Calculated properties

We ran TASK on r²SCAN geometries on a 3C-SiC crystal (F-43m) with 1.5×10²¹ vanadium atoms per cubic centimeter incorporated on 3.12% of its carbon sites (periodic array of neutral dopants, at the undoped r2SCAN lattice, site symmetry 3m, no spin-orbit coupling) (remark: not checked against measurements; the valence band edge is ill-defined) and found that its theoretical mean energy of the minority-spin V d level in the gap (above the valence band edge) is 0.950 eV, its theoretical bottom of the minority-spin V d level in the gap (above the valence band edge) is 0.75 eV, its theoretical top of the minority-spin V d level in the gap (above the valence band edge) is 1.10 eV, its filling of the minority-spin V d level in the gap is 100 % and its share on V of the minority-spin V d level in the gap is 40 %.